Calculated properties

rev-vdW-DF2 predicts that Ir(EtCp)(CO)2 adsorbed on Ir(111) has a nearest-neighbour distance from adsorbate Ir to surface Ir of 2.57 Å, a minimum bond length from adsorbed-species carbon to surface iridium of 1.97 Å, a maximum C–C bond distance in the adsorbate of 1.52 Å, a maximum Ir–C bond distance in the adsorbate of 2.15 Å and a maximum C–O bond distance in the adsorbate of 1.18 Å.